Calculated properties

Crystal  Case  Theory  Remark  Thermochemical threshold at 0 K [eV]
gas-phase dissociative electron attachment e⁻ + BMe2(NCO) → BMe2 + NCO⁻  -  CCSD(T)//ωB97X-D3(BJ)  not checked against measurements  2.28
MoF⁺ + O + 2e⁻ channel in electron ionization of gaseous MoOF  -  r2SCAN-D4//ωB97X-D3(BJ)  not checked against measurements  14.78
gas-phase ion-pair formation e⁻ + allyl → CH2CHCH⁺ (rearranged) + H⁻ + e⁻  parent molecule: allyl radical  PBE0-D3(BJ)//ωB97X-D3(BJ)  not checked against measurements  11.30
gas-phase dissociative electron attachment e⁻ + CoCp(CO)(NH3) → CoCp(CO)⁻ + NH3  -  B2GP-PLYP-D3(BJ)//ωB97X-D3(BJ)  not checked against measurements; a ground state's spin is unsure; spin-contaminated  -0.51
BH⁺ + Cl + 2e⁻ channel in electron ionization of gaseous BHCl  -  PBE0-D3(BJ)//ωB97X-D3(BJ)  not checked against measurements  14.30
gas-phase dissociative electron attachment e⁻ + OMCTS → C7H21O4Si4⁻ (SMILES C[Si]1O[Si](C)(C)O[Si](C)(C)O[Si](C)(C)O1) + CH3  parent molecule: octamethylcyclotetrasiloxane  B2GP-PLYP-D3(BJ)//ωB97X-D3(BJ)  not checked against measurements  2.69
gas-phase dissociative electron attachment e⁻ + InMeF → InF⁻ + CH3  -  ωB97M-V//ωB97X-D3(BJ)  not checked against measurements  0.32
gas-phase dissociative ionization e⁻ + AlMe(NiPr2) → AlMe + NiPr2⁺ (rearranged) + 2 e⁻  -  r2SCAN-D4//ωB97X-D3(BJ)  not checked against measurements  7.67
gas-phase negative ion formation via e⁻ + CoOF → CoO + F⁻  -  r2SCAN-D4//ωB97X-D3(BJ)  not checked against measurements  1.92
the gas-phase dissociative ionization e⁻ + InMe(AsH3) → In(AsH3)⁺ + CH3 + 2 e⁻  -  ωB97M-V//ωB97X-D3(BJ)  not checked against measurements  7.56
gas-phase dissociative ionization e⁻ + PdCp → Pd + Cp⁺ + 2 e⁻  -  B2GP-PLYP-D3(BJ)//ωB97X-D3(BJ)  not checked against measurements; a structure keeps a stray imaginary mode  10.07
gas-phase dissociative electron attachment e⁻ + GaMe2Cl → GaMeCl + CH3⁻  -  ωB97M-V//ωB97X-D3(BJ)  not checked against measurements  3.15
gas-phase dissociative ionization e⁻ + SiCl(OMe)3 → Si(OMe)3⁺ + Cl + 2 e⁻  -  PBE0-D3(BJ)//ωB97X-D3(BJ)  not checked against measurements  11.22
gas-phase dissociative electron attachment e⁻ + PdMe2 → PdMe⁻ + CH3  -  ωB97M-V//ωB97X-D3(BJ)  not checked against measurements  1.09
SbS⁺ + S + 2e⁻ channel in electron ionization of gaseous SbS₂  -  CCSD(T)//ωB97X-D3(BJ)  not checked against measurements  9.99
the gas-phase dissociative electron attachment e⁻ + TeBr2 → TeBr⁻ + Br  -  PBE0-D3(BJ)//ωB97X-D3(BJ)  not checked against measurements  -0.18
gas-phase dissociative ionization e⁻ + Sn(OMe)3 → Sn(OMe)2 + OCH3⁺ (rearranged) + 2 e⁻  -  ωB97M-V//ωB97X-D3(BJ)  not checked against measurements  8.32
gas-phase dissociative electron attachment e⁻ + InH2(SiMe3) → InH(SiMe3) + H⁻  -  r2SCAN-D4//ωB97X-D3(BJ)  not checked against measurements  2.17
dissociative electron capture by Rh(PF₃)₄ in the gas phase giving Rh(PF₃)₃ + PF₃⁻  -  r2SCAN-D4//ωB97X-D3(BJ)  not checked against measurements  1.62
gas-phase dissociative electron attachment e⁻ + SnH3Et → SnH2Et + H⁻  -  CCSD(T)//ωB97X-D3(BJ)  not checked against measurements  2.51
gas-phase dissociative electron attachment e⁻ + ZrPhCl3 → ZrCl3 + Ph⁻  -  r2SCAN-D4//ωB97X-D3(BJ)  not checked against measurements  2.40
gas-phase dissociative electron attachment e⁻ + ZnMe2(NCMe) → ZnMe(NCMe)⁻ (as loosely held pieces) + CH3  NCMe: acetonitrile  PBE0-D3(BJ)//ωB97X-D3(BJ)  not checked against measurements  2.00
the gas-phase dissociative ionization e⁻ + TiCl4(NH3) → TiCl4⁺ + NH3 + 2 e⁻  -  r2SCAN-D4//ωB97X-D3(BJ)  not checked against measurements  11.76
the gas-phase dissociative electron attachment e⁻ + HCO → CH + O⁻  -  ωB97M-V//ωB97X-D3(BJ)  not checked against measurements  6.82